First-principles data

We ran PBE+D3(BJ) on SbPN2Cl4 [Cm, no. 8] and found that its E_f is -0.37 eV/atom. Experiment gives ZrN (Fm-3m) a shear modulus of 160 GPa, a Young's modulus of 510 GPa (fcc), a C11 of 471 GPa (rock salt) and a C12 of 88 GPa (rock salt). When rock-salt ZrN [Fm-3m] is calculated with DFT (PBE), the mean density of states in a window of roughly ±0.2 eV centred on EF is 0.341 states/eV per atom, the Fermi-surface average of vF is 10.00 10⁵ m/s, the Hill-averaged shear modulus GH is 147.1 GPa, the Young's modulus E in the Hill approximation is 369.0 GPa, the c11 is 524.7 GPa and the c12 is 112.3 GPa. We ran DFT (PBE) on Mg4Zn3O7 [R-3m] (-1.2% biaxial strain in the (0001) plane) and found that its hole effective mass (harmonic mean over directions) is 1.253 m0, its ΔE vs. the undeformed cell is 3.097 meV/atom and its mean in-plane stress σ∥ (positive = tensile) is -4.256 GPa. We ran DFT (PBEsol) on TaSiC2 [P3m1] (P3m1 order with 12% unlike pairs) and found that its E_f is -0.02 eV/atom.